DFT results

reaction intermediate for cleavage of the Al–O bond in Al(OH)2(H2O)-OAl(OH)2(H2O) (Al2O3 cluster model) by H2SO4 in aqueous solution, 3 further explicit waters, etchant at 1 mol/L, its parts already together, a path on which the metal first binds the new group; at this point: with the bond whole and a new group other than water on the metal; B3LYP-D4/C-PCM; Al-O distance (bond to the leaving group) 1.866 Å
gaseous Al(OiPr)⁺, doublet, cation of: isopropoxoaluminium; ωB97X-D3(BJ); Al-O distance 1.597 Å